First-principles data

## LiCuIn2S4 in I-4
r2SCAN meta-GGA results
formation energy: -0.88 eV atom⁻¹

## TiNi6Al5 in Immm
r2SCAN meta-GGA results
formation energy: -0.64 eV atom⁻¹

## monoclinic RbK2CeCl6 in P21/c, monoclinic
r2SCAN+U results
formation energy: -2.43 eV atom⁻¹

## pyrochlore Tm2Mn2O7
r2SCAN+U results
formation energy: -2.97 eV atom⁻¹

## orthorhombic KYMgTe3 in Cmcm, orthorhombic
r2SCAN+rVV10 results
formation energy: -1.42 eV atom⁻¹

## YHCl2 in P63/mmc
r2SCAN+rVV10 results
formation energy: -2.11 eV atom⁻¹

## monoclinic Cu2Au2Zn in C2/m, monoclinic
r2SCAN meta-GGA results
formation energy: -0.11 eV atom⁻¹

## monoclinic Sc6SbAs2Se3 in C2/m, monoclinic
r2SCAN meta-GGA results
formation energy: -1.65 eV atom⁻¹